An ordered monolayer of the phosphonic acid C11H23O3P (R-PO(OH)2 → RPO3H* + ½ H2, R = undec-10-enyl) on bare W(110) surface was studied in optB88-vdW on rev-vdW-DF2 geometries (remark: this kind of calculation missed its lab check), where its packing density with the lowest energy per molecule among 3.54, 4.04 and 4.72 equals 4.72 molecules/nm².
interstitial H in amorphous InGaZnO4 (cooled at 270 K/ps) (168-atom sample no. 1) was studied in r2SCAN + transition-state theory (remark: a learned potential made the glass; not checked against measurements), where its ratio of proton to deuteron diffusion coefficients at 100 °C equals 2.7, its ratio of proton to deuteron diffusion coefficients at 200 °C equals 2.0 and its ratio of proton to deuteron diffusion coefficients at 300 °C equals 1.8.
Within HSE, a Ga-site vacancy close to the interface of Si3N4 on the polar Al0.25Ga0.75N faces (5.8 Å into the Al0.25Ga0.75N from interface 1, the metal face, (0001), of Al0.25Ga0.75N against Si3N4, site bonded to 4 N) (remark: one site in one model; the defect moves or rebonds away from this site; this method missed its lab check) is found to have an Et − Ev (+4/+3), Al0.25Ga0.75N of 0.01 eV, an Ec − E(+4/+3), Al0.25Ga0.75N of 3.71 eV, a (+4/+3) charge transition level above the VBM of amorphous Si3N4 of -0.81 eV, an energy from the +4/+3 transition level up to the amorphous Si3N4 CBM of 5.26 eV, an Et − Ev (+3/0), Al0.25Ga0.75N of 1.04 eV and an Ec − E(+3/0), Al0.25Ga0.75N of 2.68 eV.
Within r2SCAN+rVV10, Ca/Nb co-substituted Pca2₁ HfO2 (Ca on 6.25% of cation sites, Nb on 12.5% of cation sites) (cell and ions relaxed to zero stress, single Hf26Nb4Ca2O64 SQS cell) is found to have a mass per unit volume of 9.555 g/cm³ and an ω_eff of the polar phonons of 284 cm-1.
A Br atom (bonded to Hf of the surface; accepting 3 H bonds from O) of reacted HBr (split into Br (on Hf) and H (on O)) on hydroxylated (001) face of monoclinic-phase HfO2 bearing 7.6 bridging OH groups per square nanometer (coverage 0.95 × 10¹⁴ cm⁻²) was studied in r2SCAN ΔSCF on r2SCAN+rVV10 geometries (remark: its lab check passed, but had no case like this; other products may be lower), where its binding energy Eb of the bromine 3d5/2 level with respect to the vacuum level of the surface without adsorbates (calibrated to one measured line) equals 73.49 eV.
Within r2SCAN+rVV10//rev-vdW-DF2, the reaction Ir(cod)(Cp)* → Ir(cyclo[CCH2CH2CHCHCH2CH2CH])(Cp)* + H* on Ir(111) precovered with 5.6 CO per nm² (1.61 nm² cell, cod: 1,5-cyclooctadiene) (remark: the same calculation in rev-vdW-DF2 missed its lab check on clean surfaces' barriers) is found to have an energy barrier for the surface reaction from the adsorbed initial state of 0.67 eV and a change in apparent activation energy relative to the clean surface, both measured from the gas phase of 0.56 eV.
Within B3LYP-D4/C-PCM, the second transition state for cleavage of the Mo–O bond in the MoO3 cluster model MoO2(OH)-OMoO2OH by HF2⁻ in water (4 further explicit waters, etchant at 1 mol/L, a path on which the metal first binds the new group; at this point: Mo-F forms and H transfer) is found to have a Mo(central)–O(leaving) bond length of 1.890 Å, a magnitude of the imaginary frequency ν‡ of 77 cm-1, an internuclear distance of the nascent Mo–F bond of 3.233 Å and a bond angle between the attacking and departing groups of 89 degrees.
An O atom (bonded to 3 In and 1 Zn; 2.34 Å from the defect) at interstitial H (charge -1; as H on metal; nearest metals Zn at 1.7 Å, Zn at 2.0 Å, In at 2.0 Å, In at 2.8 Å and Zn at 3.3 Å) in non-crystalline In-Zn oxide of metal composition In:Zn = 1:2 was studied in r²SCAN (remark: such values missed their lab check; a learned potential made the glass; it may ionize in a larger cell; usually not the lowest form at this charge), where its ¹⁷O C_Q equals 2.26 MHz and its asymmetry parameter of the nuclear quadrupole interaction equals 0.77.
Within LAK on r2SCAN geometries, InGaZnO4 (R3m) with Pb on 11.1% of the Zn sites (1.4×10²¹ cm⁻³) (crystal with Ga and Zn in separate layers, periodic array of neutral dopants, at the undoped r2SCAN lattice, no spin-orbit coupling) (remark: not checked against measurements) is found to have a computed ⟨E⟩ − Ev of the impurity band in the bandgap of 1.27 eV, a computed E_min − E_VBM for the impurity band in the gap of 0.95 eV, a computed upper edge of the dopant-induced band in the gap with respect to the valence-band maximum of 1.35 eV, a filling factor of the impurity band within the energy gap of 100 %, a Pb character of the in-gap impurity band of 28 % and a degree of localisation of the in-gap impurity band on the atoms neighbouring Pb of 53 %.
a near-interfacial In DB backed by one O and two As in the HfO2/InAs(001) heterostructure (In-terminated substrate) (0.3 Å into the InAs from interface 1, the upper cation-terminated (001) face of InAs against HfO2, total charge 0, reaction: among the atoms of In• + HF, a step that breaks As-In and F-H and forms As-H) was studied in r2SCAN+rVV10 (remark: one path at one site in one model; a more direct path may be much lower; not checked against measurements), where its forward reaction barrier equals 0.41 eV and its reverse activation energy equals 0.79 eV.
Within LAK, La3Rh4Ge4 (Immm) (r2SCAN structure, axes a < b < c) is found to have a G/A (ballistic) across (001) of 0.179 ×10¹⁵ S/m², a G/A (ballistic) across (100) of 0.378 ×10¹⁵ S/m², a G/A (ballistic) across (010) of 0.352 ×10¹⁵ S/m², a G/A (ballistic) across (110) of 0.361 ×10¹⁵ S/m², a G/A (ballistic) across (101) of 0.377 ×10¹⁵ S/m² and a G/A (ballistic) across (011) of 0.349 ×10¹⁵ S/m².
gas-phase abstraction from NbF5 by GeH3 to form NbF4 and GeH3F was studied in ωB97M-V//ωB97X-D3(BJ), where its Eckart tunneling correction factor for the highest transition state at 100 °C equals 1, its Eckart tunneling correction factor for the highest transition state at 200 °C equals 1, its Eckart tunneling correction factor for the highest transition state at 300 °C equals 1 and its Eckart tunneling correction factor for the highest transition state at 400 °C equals 1.
Within rev-vdW-DF2, the decomposition of surface-bound MoO2I2 to surface-bound MoO2I and iodine adatom on Mo(111) (remark: it probably has a faster way to split) is found to have a molybdenum-iodine distance in the activated complex (bond being broken) of 4.34 Å, an absolute value of the transition-state imaginary frequency, frozen slab of 37 cm-1, a Q_ads^TS (Bader, net) of -2.00 e and a zero-point energy correction to the forward activation energy of 0.00 eV.
Within rev-vdW-DF2, the band of the free O-H stretch of hydrogen-bonded OH2 bonded to Mg (one mode per cell) at the reacting site before the step Mg-O-H* + Hf(NMe2)4 → Mg-O-Hf(NMe2)3* + HNMe2 (earlier: MgCp2 binds at O-H and loses Cp as CpH, then H2O replaces the grafted group's Cp with OH, releasing CpH) on hydroxylated α-cristobalite SiO2(101) (single silanols, 4.9 OH/nm²) (cell area 1.6 nm²) (remark: other bonds also changed, which the equation doesn't show) is found to have a d_avg of the bonds involved in the stretching mode of 0.971 Å.
Within DD-RSH-CAM, a Fe substitutional on Ta in ferroelectric lithium tantalate (remark: less sure for a partly filled d or f shell; this method missed its lab check) is found to have an E(+/0) - E_VBM of 2.17 eV, a donor ionization energy (+/0) of 4.38 eV, an E(0/2-) - E_VBM of 2.22 eV, an E_CBM - E(0/2-) of 4.32 eV, an E(2-/3-) - E_VBM of 5.39 eV and an E_CBM - E(2-/3-) of 1.15 eV.
CoAl (Pm-3m) (in compression along [111], other stresses relaxed) was studied in GGA-PBEsol, where its true stress in compression at 0.8% strain equals 3.00 GPa, its true stress in compression at 2% strain equals 7.93 GPa, its true stress in compression at 4% strain equals 17.4 GPa, its true stress in compression at 6% strain equals 28.6 GPa, its true stress in compression at 8% strain equals 41.9 GPa and its true stress in compression at 10% strain equals 57.6 GPa.
A C atom (in C8H20N2Si; bonded to N and 3 C; C-N 1.47 Å, C-C 1.53 Å) of reacted SiH2(NHtBu)2 (split into C8H20N2Si (on O and Ru) and 2 × H (on Ru)) on (2×2)-O_hcp/Ru(0001) at θ_O = 0.25 (coverage 0.57 × 10¹⁴ cm⁻²) was studied in RPBE ΔSCF on r2SCAN+rVV10 geometries (remark: not checked against measurements; other products may be lower), where its core-level C 1s binding-energy shift (relative to C bonded to N and 3 C in gaseous SiH2(NHtBu)2, after adding the adsorbate-free surface's work function) equals -0.47 eV.
Within r2SCAN on HSE06 geometries, the Si-vacancy pair (Si(Al)–V(N)) in wurtzite aluminum nitride (charge -3, spin 1/2, about Cs symmetry, nucleus: Al with 4 N at 1.81 to 1.93 Å, 3.24 Å from the atom with the most spin, mean of 2 alike) (remark: the isotropic part lacks core polarization) is found to have a ²⁷Al isotropic hyperfine coupling constant of -5.20 MHz and a b(²⁷Al) = (A∥ − A_iso)/2 of 0.23 MHz.
the aqueous conversion of [Y(SO4)(OH)(H2O)6] (dodecahedral, singlet, ligand bound by 1 sulfuryl O) to [Y(SO4)(OH)(H2O)5] (pentagonal bipyramidal, singlet, ligand bound by 1 sulfuryl O) (balanced by liquid water; ligand, in any protonation state: sulfate) was studied in r2SCAN-D4/SMD//B3LYP-D4 with no outer waters (remark: not checked against measurements), where its ΔG⦵ at 25 °C equals 14.9 kJ mol⁻¹.
Within GGA-PBEsol, Sn-substituted perovskite BaZrO3 (6 Sn on Zr sites per 8 formula units) (one stress-free quasi-random supercell, space group: P4/mmm, pseudocubic axes: a ≤ b ≤ c, single domain, temperature: 0 K, strain: fixed) (remark: not checked against measurements; its symmetry isn't settled) is found to have a ΔD/(ε0 ΔE) along c between E = ±1 MV/cm of 26.5, an induced polarization along c at 1 MV/cm of 2.25 μC cm⁻² and a charged energy density for a c-axis field of 1 MV/cm of 1.13 J/cm³.
An O atom (bonded to 2 Ga and 1 Zn; 2.67 Å from the defect) (the lower in coupling of 2 such) at an O vacancy (charge 0; the missing O was bonded to 3 Ga; nearest metals Ga at 1.6 Å, Ga at 1.7 Å, Ga at 2.4 Å, Zn at 3.0 Å and Zn at 3.4 Å) in non-crystalline Ga-Zn oxide of metal composition Ga:Zn = 1:1 was studied in LAK on r2SCAN geometries (remark: such values missed their lab check; a learned potential made the glass), where its ¹⁷O C_Q equals 5.61 MHz.
The reaction HF(g) → HF(surface, split or whole) on H-terminated Ge(111) (one H per top Ge atom) with 1.6 HF per nm² adsorbed (1.25 nm² surface cell) was studied in r2SCAN+rVV10 (remark: this method missed its lab check on metals; a rebuilt layer, which a real surface needn't reach), where its mean reaction energy between zero coverage and this coverage equals -0.13 eV and its mean ΔE_rxn from 0.8 nm⁻² up to this coverage equals -0.51 eV.
a substitutional O on the site of a threefold N with three Ga neighbours, near an interface of SiO2 on polar Al0.25Ga0.75N (1.1 Å deep in Al0.25Ga0.75N, interface 2, N-face (000-1) Al0.25Ga0.75N/SiO2) was studied in HSE (remark: one site in one model; not checked against measurements), where its passivation ΔE referenced to molecular O2 and N2, midgap Fermi level of Al0.25Ga0.75N, negative if exothermic equals -4.37 eV.
A B atom (in B2H6; bonded to 4 H) of reacted B2H6 (rearranged) on wurtzite ZnO(10-10) bearing 11.9 F per nm² after fluorination (coverage 0.75 × 10¹⁴ cm⁻²) was studied in r2SCAN ΔSCF on r2SCAN+rVV10 geometries (remark: not checked against measurements; the surface is metastable, as it has a lower form; other products may be lower), where its B 1s core-electron binding energy shift (ΔCEBE) relative to B bound to 4 H and B in an isolated B2H6 molecule equals -1.96 eV, its B 1s BE shift due to initial-state effects (ref. B bound to 4 H and B in B2H6 vapour) equals 0.14 eV and its final-state contribution to the B 1s core-level shift relative to B bonded to 4 H and B in gas-phase B2H6 equals -2.10 eV.
the aqueous cleavage of the Si-N bond of SiF2-NH in the ring SiF2NH(SiH2NH)3 (a cluster model of silicon nitride) by F⁻ (3 further explicit waters, etchant at 1 mol/L, an alternative to the lowest path found, associative path) was studied in r2SCAN-D4/SMD//B3LYP-D4 (remark: this method missed its lab check; ωB97M-V's Si-N barriers are far below those from measured etch rates), where its Gibbs free energy barrier at 25 °C (largest rise from the reactants or any preceding minimum) equals 63.7 kJ mol⁻¹.
An O atom (bonded to 1 In and 2 Ga; 3.36 Å from the defect) at interstitial H (charge +1; as a hydroxyl; nearest metals In at 2.4 Å, In at 2.4 Å, In at 2.7 Å, Ga at 2.7 Å and Ga at 2.9 Å) in non-crystalline In-Ga oxide of metal composition In:Ga = 2:1 was studied in HSE06 on r2SCAN geometries (remark: such values missed their lab check; a learned potential made the glass), where its ¹⁷O C_Q equals 5.74 MHz.
the TS for inward diffusion of F at Si-terminated Mo3Si(110) (10.3 at./nm² of adsorbed F (7 per simulation cell), path linking the weakest-bound atom's most stable surface and subsurface (to 2.15 Å depth) sites, others as surface spectators) was studied in rev-vdW-DF2 (remark: the saddle leads to a state with another adatom moved), where its smaller of the two fluorine normal-mode frequencies transverse to the reaction path with the host immobilized equals 402 cm-1 and its vibrational wavenumber of F in the frozen host (upper of two modes normal to the path) equals 442 cm-1.
A Ti substitutional on Hf in ordered Hf0.5Zr0.5O2 (Pc) (total magnetic moment 1 μB for q = -1 and 2 μB for q = -2) was studied in HSE (remark: the host also self-traps holes; such energies were too low in their lab check), where its vertical emission energy for recombination of a valence band hole with the defect in charge state -2 equals 4.16 eV.
Within r²SCAN, an In atom (bonded to 6 O; 3.90 Å from the defect) at an O vacancy (charge 0; the missing O was bonded to 4 In; nearest metals In at 1.7 Å, In at 2.2 Å, In at 2.4 Å, In at 2.8 Å and In at 3.3 Å) in amorphous In-Ga oxide (In:Ga = 3:1) (remark: such values missed their lab check, which had only other elements; a learned potential made the glass; it may ionize in a larger cell) is found to have a ¹¹⁵In nuclear quadrupole coupling constant (C_Q) of -186 MHz and an asymmetry parameter of the nuclear quadrupole interaction of 0.53.
Within HSE06 on r2SCAN geometries, the nearest metal to an H on metal at an O vacancy holding one H (charge +1) in amorphous In-Ga-Zn oxide (In:Ga:Zn = 1:3:6) (remark: such values missed their lab check; a learned potential made the glass; some sites include a lasting rearrangement of the glass) is found to have a mean absolute ⁶⁷Zn quadrupolar coupling constant C_Q over 9 sites where that atom is Zn of 25.5 MHz, a smallest absolute ⁶⁷Zn NQCC (C_Q) of 9 sites with Zn in that position of 14.3 MHz, a highest absolute value of C_Q(⁶⁷Zn) across 9 Zn-occupied sites of 59.3 MHz, a ⁶⁷Zn C_Q magnitude std. dev. (1σ, 9 Zn sites) of 14.0 MHz, a mean absolute ⁷¹Ga NQCC (C_Q) across 13 sites where that atom is Ga of 16.7 MHz and a ⁷¹Ga nuclear quadrupole coupling constant C_Q (smallest absolute value, 13 sites with Ga in that position) of 8.0 MHz.
Si on N's site next to interstitial H in β-Si3N4 (P63/m) (on the N site with 3 Si neighbours at a mean 1.74 Å, net spin 1 μB at charge +1 and 0 μB at charge 0) was studied in HSE (remark: one charge is never the lowest (negative U); such energies were too low in their lab check), where its vertical emission energy for radiative electron capture at charge state +1 equals 3.00 eV, its vertical photoionization energy for electron emission from charge state 0 equals 5.57 eV, its vertical emission energy for recombination of a valence band hole with the defect in charge state 0 equals 0.20 eV and its vertical photoionization energy for hole emission from charge state +1 equals 2.77 eV.
a single Co atom adsorbed at an A-type, square-microfaceted step of Rh(111) was studied in transition-state theory on PBEsol (remark: the same calculation in r2SCAN+rVV10 missed its lab check on barriers), where its hopping rate per path along the step edge, at its foot, at 25 °C equals 3.1 s⁻¹, its hopping rate per path along the step edge, at its foot, at 100 °C equals 920 s⁻¹, its hopping rate per path along the step edge, at its foot, at 250 °C equals 600000 s⁻¹ and its hopping rate per path along the step edge, at its foot, at 400 °C equals 2.2e+07 s⁻¹.